Simulation summary

Formula  Symmetry  System  Functional  Remark  Result
NH2 adsorbed on Al/Rh-terminated RhAl(110)  -  1.01 nm² of surface per periodic cell  rev-vdW-DF2  the surface itself rearranges; at best metastable in rev-vdW-DF2; a forced packing, past saturation  surface work function at 15.8 adsorbates/nm² 3.80 eV; mean Bader charge per adsorbate at 15.8 per nm² -0.71 e
gaseous CoCp(N2)  -  name: (cyclopentadienyl)(dinitrogen)cobalt  PBE0-D3(BJ)//ωB97X-D3(BJ)  not checked against measurements  first adiabatic ionization energy 6.87 eV; adiabatic electron affinity Eea 0.47 eV
interstitial C near the interface of SiO2 with the ±c faces of 4H-SiC  -  0.6 Å into the amorphous SiO2 from interface 2, the C face, (000-1), of 4H-SiC against SiO2, bonded to 1 C + 2 O at charge +2, bonded to 1 C + 1 H + 1 O + 1 Si at charge -2  DFT-HSE06  one site in one model; includes a wider rearrangement of the stack; this method missed its lab check  Fermi level above the 4H-SiC VBM at which charge states +2 and 0 have equal formation energy 0.47 eV; energy of the 4H-SiC CBM above the +2/0 transition level 2.67 eV; (+2/0) charge transition level above the VBM of amorphous SiO2 2.79 eV; EC − Et (+2/0, a-SiO2) 4.68 eV
vanadium on W's site in free-standing monolayer WS2 (2H) under 2% biaxial compression  -  -  DFT-HSE06  such values missed their lab check  (0/-) thermodynamic transition level above the valence band edge 0.67 eV; (0/-) thermodynamic transition level below the conduction band edge 1.88 eV; CTL (0/-1) w.r.t. vacuum -5.37 eV
non-crystalline Rh65N35  -  from a melt-quench simulation  r2SCAN on PBEsol geometries  some light atoms bonded to each other; partly a metal with trapped N2 molecules; not fully relaxed; a learned potential made the glass  approximate fraction of the projected DOS at the Fermi energy on Rh atoms 94 %; approximate fraction of the projected DOS at the Fermi energy on N atoms 6 %
ligand detachment on Al-terminated Al3Ta(110) (Al(N(CH3)2) → Al + N(CH3)2, all species adsorbed)  -  -  rev-vdW-DF2  -  transition-state Al–N bond length for the bond being broken 2.88 Å; absolute value of the transition-state imaginary frequency, frozen slab 110 cm-1; net Bader charge of the adsorbate at the transition state -0.64 e; zero-point energy contribution to the forward activation barrier -0.05 eV
LaLuO3 in its perovskite form  -  P21/m film in (001) orientation, strained +3% along both in-plane directions, a ≤ b in the pseudocubic basis  DFT (LDA)  not checked against measurements  a-axis lattice constant 4.228 Å; length of lattice vector b 4.228 Å; c lattice parameter 4.016 Å; cell volume per formula unit 71.73 Å^3; mean interoctahedral B–X–B bond angle 142.2 °; greatest deviation of any interaxial angle from 90° 1.9 °
monoclinic (P21/c) ZrO2 with Bi on 12.5% of the cation sites and compensating vacancies on 3.12% of the O sites  -  stress-free, one quasi-random Zr28Bi4O62 cell  DFT (LDA)  not checked against measurements; the monoclinic phase is strongly distorted  min(apc, bpc, cpc) 5.160 Å; intermediate pseudocubic lattice parameter 5.178 Å; longest pseudocubic lattice constant 5.361 Å
the reaction Mo(NH)Br3* → Mo(HBr)NBr2* on Mo/N-terminated β-Mo2N(001)  -  -  rev-vdW-DF2  this method missed its lab check; the program warned about an electronic state  energy barrier for the surface reaction from the adsorbed initial state 2.65 eV
amorphous Si3N4 surface with 4.3 F/nm² and 4.3 NH/nm²  -  etch step (*N)3SiF + CHF3(g) → (*N)2SiF2 + *N(CHF2) (CHF3 breaking the Si-N back bond), cleavage of the 1.73 Å bond of the Si initially coordinated by F at 1.58 Å and N at 1.73, 1.77 and 1.80 Å, cell area 1.16 nm²  rev-vdW-DF2//r2SCAN+rVV10  not checked against measurements; its edge-sharing tetrahedra may be unusually reactive; one patch of a glass that a learned potential made; one site of one small amorphous model; the surface is metastable, as it has a lower form  reaction energy from separated reactants to product 0.71 eV
C  P6_3/mmc, no. 194  graphitic phase, sheared on the (0001) plane in the [1-100] direction, remaining stresses zero  r2SCAN+rVV10  so low a stress is rough, and there may be a later peak  shear stress based on instantaneous area at a shear strain γ of 1.4% 0.06 GPa; shear stress based on instantaneous area at a shear strain γ of 3.5% 0.15 GPa; shear stress based on instantaneous area at a shear strain γ of 5.2% 0.22 GPa; shear stress based on instantaneous area at a shear strain γ of 6.1% 0.25 GPa; shear stress based on instantaneous area at a shear strain γ of 6.6% 0.26 GPa
In-Ga-Zn oxide (amorphous, 5:1:3 metal atomic ratio)  -  O atom (bonded to 4 In; 3.64 Å from the defect) at interstitial H (charge -1; as a hydroxyl; nearest metals Ga at 2.4 Å, Ga at 2.5 Å, In at 2.6 Å, Zn at 3.0 Å and In at 3.1 Å)  LAK on r2SCAN geometries  such values missed their lab check; a learned potential made the glass; it may ionize in a larger cell; metals trap two of the electrons, and in HSE06 such forms are almost never as stable as charge +1; includes a lasting rearrangement of the glass  ¹⁷O C_Q -2.30 MHz
Σ5 (001) twist grain boundary in L12 Al3Sc  -  -  r2SCAN + Landauer transport  this method missed its lab check on pure metals' clean boundaries  specific resistance (resistance × area) 1.80 fΩ m²; mean reflection coefficient for electrons 51.0 %; G/A (Landauer) 0.2842 ×10¹⁵ S/m²
reaction [MoF(OH)3(H2O)2] + HF ⇌ [MoF2(OH)2(H2O)2] + H2O in aqueous solution  -  -  r2SCAN-D4/SMD//B3LYP-D4 with no outer waters  not checked against measurements, and ωB97M-V/SMD's mean absolute error on binding constants is 8.1 log units  log K at 25 °C 7.9
loss of H⁺ and H2O from [Zn(C2H8N2)(H2O)4]²⁺ to give [Zn(C2H8N2)(OH)(H2O)2]⁺ in aqueous solution  -  ligand, in any protonation state: ethylenediamine  r2SCAN-D4/SMD//B3LYP-D4 with no outer waters and a literature proton hydration energy  the same calculation in ωB97M-V/SMD missed its lab check; the method's mean absolute error on like measurements is 4.0 log units  dissociation constant (pKa, 25 °C) 8.5
sinoite (Si2N2O)  -  B–vacancy defect pair (B_Si–Va_O), charge +1, atom: N with 1 B at 1.47 Å and 2 Si at 1.74 to 1.75 Å, 1.5 Å from the defect  r2SCAN ΔSCF  such values missed their lab check  N 1s core-electron binding energy shift (ΔCEBE) relative to the pristine lattice 0.69 eV; initial-state term of ΔEB(N 1s) (defective minus perfect crystal) 0.76 eV; final-state relaxation contribution to the N 1s BE shift from the perfect-lattice value -0.07 eV